DFT results

4 Cu atoms clustered on an α-cristobalite SiO$_2$(101) surface having 4.9 single surface hydroxyls (one OH per Si) per nm², lowest flat-lying form
functional: r2SCAN+rVV10
remark: the flat form isn't level
r$_{min}$(Cu-Cu) within the cluster: 2.24 Å
distance to the nearest surface O atom: 1.98 Å
cluster charge by Bader (QTAIM) partitioning: 0.12 e
net spin magnetisation of the cluster by Hirshfeld partitioning: 0.0 Bohr magnetons
cluster adhesion energy referenced to the unrelaxed gas-phase cluster in its supported shape (positive means bound): 1.69 eV

Cu_5 cluster on the clean m-HfO$_2$(-111) surface, lowest flat-lying form
functional: r2SCAN+rVV10
r$_{min}$(Cu-Cu) within the cluster: 2.28 Å
distance to the nearest surface O atom: 1.91 Å
cluster charge by Bader (QTAIM) partitioning: 0.21 e
net spin magnetisation of the cluster by Hirshfeld partitioning: 0.7 Bohr magnetons
cluster adhesion energy referenced to the unrelaxed gas-phase cluster in its supported shape (positive means bound): 4.86 eV

Rh(111)-supported Cu2 cluster, lowest flat-lying form
functional: PBEsol
r$_{min}$(Cu-Cu) within the cluster: 2.48 Å
distance to the nearest surface Rh atom: 2.45 Å
cluster charge by Bader (QTAIM) partitioning: 0.27 e
net spin magnetisation of the cluster by Hirshfeld partitioning: 0.0 Bohr magnetons
cluster adhesion energy referenced to the unrelaxed gas-phase cluster in its supported shape (positive means bound): 4.94 eV

4-atom Cu cluster on β-Si3N4(0001) with 6.0 Si-H and 6.0 NH per nm², lowest heaped or upright form
functional: r2SCAN+rVV10
r$_{min}$(Cu-Cu) within the cluster: 2.26 Å
distance to the nearest surface H atom: 1.58 Å
cluster charge by Bader (QTAIM) partitioning: -0.02 e
net spin magnetisation of the cluster by Hirshfeld partitioning: 0.0 Bohr magnetons
cluster adhesion energy referenced to the unrelaxed gas-phase cluster in its supported shape (positive means bound): 1.92 eV

a 2-atom Cu cluster on Ru(0001), with a full layer of H in fcc hollows, lowest heaped or upright form
functional: r2SCAN+rVV10
r$_{min}$(Cu-Cu) within the cluster: 2.22 Å
distance to the nearest surface H atom: 1.89 Å
cluster charge by Bader (QTAIM) partitioning: 0.13 e
net spin magnetisation of the cluster by Hirshfeld partitioning: 0.0 Bohr magnetons
cluster adhesion energy referenced to the unrelaxed gas-phase cluster in its supported shape (positive means bound): 2.18 eV

Cu(111)-supported Cu5 cluster, lowest flat-lying form
functional: r2SCAN+rVV10
r$_{min}$(Cu-Cu) within the cluster: 2.44 Å
distance to the nearest surface Cu atom: 2.38 Å
cluster charge by Bader (QTAIM) partitioning: 0.04 e
net spin magnetisation of the cluster by Hirshfeld partitioning: 0.0 Bohr magnetons
cluster adhesion energy referenced to the unrelaxed gas-phase cluster in its supported shape (positive means bound): 8.78 eV

Cu_4 cluster on the clean TiN(100) surface, lowest heaped or upright form
functional: r2SCAN+rVV10
r$_{min}$(Cu-Cu) within the cluster: 2.27 Å
distance to the nearest surface N atom: 1.89 Å
cluster charge by Bader (QTAIM) partitioning: -0.19 e
net spin magnetisation of the cluster by Hirshfeld partitioning: 0.0 Bohr magnetons
cluster adhesion energy referenced to the unrelaxed gas-phase cluster in its supported shape (positive means bound): 5.01 eV

cluster of 4 Cu atoms on the 2×1-reconstructed Si(100) surface with one H adsorbed on each dimer atom, lowest heaped or upright form
functional: r2SCAN+rVV10
remark: an atom lies within the surface
r$_{min}$(Cu-Cu) within the cluster: 2.33 Å
distance to the nearest surface H atom: 1.69 Å
cluster charge by Bader (QTAIM) partitioning: 0.00 e
net spin magnetisation of the cluster by Hirshfeld partitioning: 0.0 Bohr magnetons
cluster adhesion energy referenced to the unrelaxed gas-phase cluster in its supported shape (positive means bound): 4.85 eV